Computed values

We ran r²SCAN on monoclinic BaSi₇N₁₀ (Pc) (remark: signs depend on the cell's orientation) and found that its EO coefficient r62 is -0.39 pm/V, its EO coefficient r23 is 0.31 pm/V, its EO coefficient r13 is 0.28 pm/V, its EO coefficient r33 is 0.26 pm/V, its EO coefficient r53 is 0.17 pm/V and its EO coefficient r51 is 0.16 pm/V. When RbSbB2O6 (Cc) is calculated with r²SCAN (remark: signs depend on the cell's orientation), the EO coefficient r11 is 0.58 pm/V, the EO coefficient r23 is 0.53 pm/V, the EO coefficient r13 is -0.46 pm/V, the EO coefficient r31 is -0.44 pm/V, the EO coefficient r42 is 0.36 pm/V and the EO coefficient r51 is -0.35 pm/V. We ran r²SCAN on SrAsO3 (P1) (remark: signs depend on the cell's orientation) and found that its EO coefficient r21 is 0.25 pm/V, its EO coefficient r12 is 0.23 pm/V, its EO coefficient r13 is -0.21 pm/V, its EO coefficient r42 is 0.21 pm/V, its EO coefficient r53 is -0.11 pm/V and its EO coefficient r61 is -0.01 pm/V. We ran r²SCAN on trigonal Y₆Al₂SiS₁₄ (P3) (remark: signs depend on the cell's orientation) and found that its EO coefficient r33 is -2.88 pm/V, its EO coefficient r13 is 1.50 pm/V, its EO coefficient r51 is 0.55 pm/V, its EO coefficient r11 is -0.44 pm/V, its EO coefficient r22 is -0.36 pm/V and its EO coefficient r41 is 0.06 pm/V. When Mg3ZnS4 (P-43m) is calculated with r²SCAN (remark: signs depend on the cell's orientation), the EO coefficient r41 is -0.21 pm/V. When tetragonal Cd₂TeS (P4̄m2) is calculated with r²SCAN and r²SCAN+rVV10 (remark: signs depend on the cell's orientation), the EO coefficient r51 is -3.58 pm/V and the EO coefficient r13 is -3.32 pm/V. We ran r²SCAN on tetragonal Ag₂MgGeO₄ (I4̄) (remark: signs depend on the cell's orientation) and found that its EO coefficient r63 is 9.05 pm/V, its EO coefficient r41 is 6.54 pm/V, its EO coefficient r13 is -1.37 pm/V and its EO coefficient r51 is -0.56 pm/V. We ran r²SCAN on orthorhombic potassium difluoroiodate (Pca2₁) (remark: signs depend on the cell's orientation) and found that its EO coefficient r33 is 6.93 pm/V, its EO coefficient r42 is 1.70 pm/V, its EO coefficient r13 is 0.88 pm/V, its EO coefficient r23 is 0.58 pm/V and its EO coefficient r51 is 0.36 pm/V. When orthorhombic HgBeS₂ (Pna2₁) is calculated with r²SCAN (remark: signs depend on the cell's orientation), the EO coefficient r33 is 6.07 pm/V, the EO coefficient r23 is -4.27 pm/V, the EO coefficient r42 is -2.61 pm/V, the EO coefficient r51 is -2.60 pm/V and the EO coefficient r13 is -1.51 pm/V. We ran r²SCAN on orthorhombic Ca₂ZnO₃ (Cmc2₁) (remark: signs depend on the cell's orientation) and found that its EO coefficient r33 is -2.64 pm/V, its EO coefficient r13 is -0.53 pm/V, its EO coefficient r51 is -0.19 pm/V, its EO coefficient r23 is -0.19 pm/V and its EO coefficient r42 is -0.03 pm/V. We ran r²SCAN on monoclinic CuGaSeS (Cc) (remark: signs depend on the cell's orientation) and found that its EO coefficient r11 is 0.52 pm/V, its EO coefficient r62 is 0.41 pm/V, its EO coefficient r21 is 0.31 pm/V and its EO coefficient r33 is 0.11 pm/V. When LiGaO2 (Pna21) is calculated with r²SCAN (remark: signs depend on the cell's orientation), the EO coefficient r33 is -1.61 pm/V, the EO coefficient r23 is 0.59 pm/V, the EO coefficient r42 is 0.56 pm/V, the EO coefficient r13 is 0.47 pm/V and the EO coefficient r51 is 0.32 pm/V. We ran r²SCAN on tetragonal ScGeSbO₆ (P4₂nm) (remark: signs depend on the cell's orientation) and found that its EO coefficient r33 is 0.20 pm/V, its EO coefficient r13 is -0.18 pm/V and its EO coefficient r51 is -0.06 pm/V. We ran r²SCAN on Zn2Ge2As3P (C2) (remark: signs depend on the cell's orientation) and found that its EO coefficient r61 is 2.85 pm/V, its EO coefficient r12 is 2.77 pm/V, its EO coefficient r43 is -2.57 pm/V, its EO coefficient r32 is -2.53 pm/V, its EO coefficient r41 is -2.38 pm/V and its EO coefficient r63 is -2.25 pm/V. When La3CuSiS7 (P63) is calculated with r²SCAN (remark: signs depend on the cell's orientation), the EO coefficient r33 is 1.01 pm/V, the EO coefficient r51 is 0.21 pm/V, the EO coefficient r13 is 0.17 pm/V and the EO coefficient r41 is -0.16 pm/V. When monoclinic gallium sesquisulfide (Cc) is calculated with r²SCAN (remark: signs depend on the cell's orientation), the EO coefficient r33 is -5.03 pm/V, the EO coefficient r23 is 3.03 pm/V, the EO coefficient r21 is -2.77 pm/V, the EO coefficient r62 is -2.73 pm/V, the EO coefficient r11 is 2.55 pm/V and the EO coefficient r42 is 2.20 pm/V. We ran r²SCAN and r²SCAN+rVV10 on BiAsN (Cm) (remark: signs depend on the cell's orientation) and found that its EO coefficient r21 is 6.21 pm/V, its EO coefficient r62 is 6.12 pm/V, its EO coefficient r11 is -6.03 pm/V, its EO coefficient r31 is -3.38 pm/V, its EO coefficient r53 is -1.10 pm/V and its EO coefficient r33 is -0.58 pm/V. When tetragonal Zn₂TeSe (I4̄2d) is calculated with r²SCAN and r²SCAN+rVV10 (remark: signs depend on the cell's orientation), the EO coefficient r63 is 2.90 pm/V and the EO coefficient r41 is 2.89 pm/V. When Mg4Te3Se (R3m) is calculated with r²SCAN and r²SCAN+rVV10 (remark: signs depend on the cell's orientation), the EO coefficient r33 is 0.82 pm/V, the EO coefficient r22 is 0.75 pm/V, the EO coefficient r13 is -0.68 pm/V and the EO coefficient r51 is -0.58 pm/V. We ran r²SCAN on hexagonal RbSc(SeO₃)₂ (P6₃mc) (remark: signs depend on the cell's orientation) and found that its EO coefficient r33 is 0.79 pm/V, its EO coefficient r51 is -0.75 pm/V and its EO coefficient r13 is 0.55 pm/V. When monoclinic LaWBO₆ (P2₁) is calculated with r²SCAN (remark: signs depend on the cell's orientation), the EO coefficient r61 is -3.31 pm/V, the EO coefficient r22 is -2.37 pm/V, the EO coefficient r12 is -1.00 pm/V, the EO coefficient r43 is -0.58 pm/V, the EO coefficient r41 is 0.48 pm/V and the EO coefficient r63 is 0.46 pm/V. We ran r²SCAN on orthorhombic BaCaAl₄O₈ (Imm2) (remark: signs depend on the cell's orientation) and found that its EO coefficient r51 is -0.91 pm/V, its EO coefficient r13 is -0.51 pm/V, its EO coefficient r42 is -0.45 pm/V, its EO coefficient r33 is -0.37 pm/V and its EO coefficient r23 is -0.18 pm/V. We ran r²SCAN and r²SCAN+rVV10 on InAlP2S8 (P222) (remark: signs depend on the cell's orientation) and found that its EO coefficient r41 is -2.62 pm/V, its EO coefficient r52 is -1.09 pm/V and its EO coefficient r63 is -1.04 pm/V. We ran r²SCAN on Ag2Ga2Se3S (C2) (remark: signs depend on the cell's orientation) and found that its EO coefficient r41 is -2.17 pm/V and its EO coefficient r22 is 0.21 pm/V.